Calculated properties

[DFT-r2SCAN] orthorhombic gallium ruthenium oxide GaRuO₄ (Cmmm): V/N = 10.4 Å3/atom
[DFT-r2SCAN] monoclinic strontium tin nitride Sr₅Sn₂N₆ (C2/c), (11-1) slab: surface formation energy = 0.77 J/m²